DFT results

polar orthorhombic (Pca21) Hf0.5Zr0.5O2 with Y on 6.25% of the cation sites, Ge on 3.12% of the cation sites and compensating vacancies on 1.56% of the O sites, stress-free, one quasi-random Zr15Hf14Y2GeO63 cell by DFT-PBEsol (remark: not checked against measurements) → bulk modulus (Voigt–Reuss–Hill average) 191 GPa, G<sub>H</sub> 88 GPa
polar o-Hf<sub>0.5</sub>Zr<sub>0.5</sub>O<sub>2</sub> co-doped on the cation sublattice with Sc (3.12%) and Ta (3.12%), relaxed lattice parameters and positions (zero stress), one Hf<sub>15</sub>Zr<sub>15</sub>ScTaO<sub>64</sub> SQS, no configurational averaging by DFT-r2SCAN (remark: not checked against measurements) → bulk modulus (Voigt–Reuss–Hill average) 210 GPa, G<sub>H</sub> 112 GPa
monoclinic (P21/c) ZrO2 with Y on 12.5% of the cation sites and compensating vacancies on 3.12% of the O sites, with the dopants filling adjacent cation planes in turn, normal to the polar phase's a axis, stress-free, Zr28Y4O62 cell by r2SCAN+rVV10 (remark: not checked against measurements) → bulk modulus (Voigt–Reuss–Hill average) 181 GPa, G<sub>H</sub> 84 GPa
tetragonal (P42/nmc) ZrO2 with Gd on 6.25% of the cation sites, Ti on 3.12% of the cation sites and compensating vacancies on 1.56% of the O sites, stress-free, one quasi-random Zr29Gd2TiO63 cell by r2SCAN+rVV10 (remark: not checked against measurements) → bulk modulus (Voigt–Reuss–Hill average) 199 GPa, G<sub>H</sub> 66 GPa
Pca2₁ Hf<sub>0.75</sub>Zr<sub>0.25</sub>O<sub>2</sub>, relaxed lattice parameters and positions (zero stress), one Hf<sub>24</sub>Zr<sub>8</sub>O<sub>64</sub> SQS, no configurational averaging by r2SCAN+rVV10 (remark: not checked against measurements) → bulk modulus (Voigt–Reuss–Hill average) 226 GPa, G<sub>H</sub> 119 GPa
polar o-ZrO<sub>2</sub> co-doped on the cation sublattice with Sc (6.25%) and Ta (6.25%), relaxed lattice parameters and positions (zero stress), one Zr<sub>28</sub>Sc<sub>2</sub>Ta<sub>2</sub>O<sub>64</sub> SQS, no configurational averaging by r2SCAN+rVV10 (remark: not checked against measurements) → bulk modulus (Voigt–Reuss–Hill average) 208 GPa, G<sub>H</sub> 109 GPa
polar o-HfO<sub>2</sub> co-doped on the cation sublattice with Gd (12.5%) and Ta (12.5%), relaxed lattice parameters and positions (zero stress), one Hf<sub>24</sub>Gd<sub>4</sub>Ta<sub>4</sub>O<sub>64</sub> SQS, no configurational averaging by r2SCAN+rVV10 (remark: not checked against measurements) → bulk modulus (Voigt–Reuss–Hill average) 208 GPa, G<sub>H</sub> 109 GPa
tetragonal (P42/nmc) Hf0.5Zr0.5O2 with Gd on 6.25% of the cation sites, Ga on 6.25% of the cation sites and compensating vacancies on 3.12% of the O sites, stress-free, one quasi-random Hf14Zr14Gd2Ga2O62 cell by r2SCAN+rVV10 (remark: not checked against measurements) → bulk modulus (Voigt–Reuss–Hill average) 212 GPa, G<sub>H</sub> 69 GPa
polar o-HfO<sub>2</sub> co-doped on the cation sublattice with Al (6.25%) and Ta (6.25%), relaxed lattice parameters and positions (zero stress), one Hf<sub>28</sub>Al<sub>2</sub>Ta<sub>2</sub>O<sub>64</sub> SQS, no configurational averaging by DFT-r2SCAN (remark: not checked against measurements) → bulk modulus (Voigt–Reuss–Hill average) 193 GPa, G<sub>H</sub> 106 GPa
Al,Sc-codoped polar orthorhombic (Pca2_1) Hf<sub>0.5</sub>Zr<sub>0.5</sub>O<sub>2</sub> with Al on 3.12% and Sc on 3.12% of the cation sites and compensating vacancies on 1.56% of the O sites, relaxed lattice parameters and positions (zero stress), one Hf<sub>15</sub>Zr<sub>15</sub>AlScO<sub>63</sub> SQS, no configurational averaging by DFT (LDA) (remark: not checked against measurements) → bulk modulus (Voigt–Reuss–Hill average) 219 GPa, G<sub>H</sub> 105 GPa
Pca2₁ Hf<sub>0.25</sub>Zr<sub>0.75</sub>O<sub>2</sub> with 3.12% Ca on cation sites, compensated by vacancies on 1.56% of O sites, relaxed lattice parameters and positions (zero stress), one Zr<sub>24</sub>Hf<sub>7</sub>CaO<sub>63</sub> SQS, no configurational averaging by DFT-HSE06 (remark: not checked against measurements) → bulk modulus (Voigt–Reuss–Hill average) 207 GPa, G<sub>H</sub> 103 GPa
Pca2₁ ZrO<sub>2</sub> with 6.25% Gd on cation sites, compensated by vacancies on 1.56% of O sites, relaxed lattice parameters and positions (zero stress), one Zr<sub>30</sub>Gd<sub>2</sub>O<sub>63</sub> SQS, no configurational averaging by r2SCAN+rVV10 (remark: not checked against measurements) → bulk modulus (Voigt–Reuss–Hill average) 212 GPa, G<sub>H</sub> 97 GPa
polar o-ZrO<sub>2</sub> co-doped on the cation sublattice with Sr (3.12%) and W (3.12%), relaxed lattice parameters and positions (zero stress), one Zr<sub>30</sub>SrWO<sub>64</sub> SQS, no configurational averaging by DFT-r2SCAN (remark: not checked against measurements) → bulk modulus (Voigt–Reuss–Hill average) 178 GPa, G<sub>H</sub> 97 GPa
polar o-ZrO<sub>2</sub> co-doped on the cation sublattice with Y (3.12%) and Nb (3.12%), relaxed lattice parameters and positions (zero stress), one Zr<sub>30</sub>YNbO<sub>64</sub> SQS, no configurational averaging by DFT-r2SCAN (remark: not checked against measurements) → bulk modulus (Voigt–Reuss–Hill average) 199 GPa, G<sub>H</sub> 104 GPa
Pca2₁ Hf<sub>0.5</sub>Zr<sub>0.5</sub>O<sub>2</sub> with 12.5% Er on cation sites, compensated by vacancies on 3.12% of O sites, relaxed lattice parameters and positions (zero stress), one Hf<sub>14</sub>Zr<sub>14</sub>Er<sub>4</sub>O<sub>62</sub> SQS, no configurational averaging by DFT (LDA) (remark: not checked against measurements) → bulk modulus (Voigt–Reuss–Hill average) 224 GPa, G<sub>H</sub> 91 GPa
monoclinic P21/c HfO<sub>2</sub> co-doped with Gd (3.12%) and Nb (3.12%) on the cation sublattice, relaxed lattice parameters and positions (zero stress), one Hf<sub>30</sub>GdNbO<sub>64</sub> SQS, no configurational averaging by r2SCAN+rVV10 (remark: not checked against measurements) → bulk modulus (Voigt–Reuss–Hill average) 183 GPa, G<sub>H</sub> 102 GPa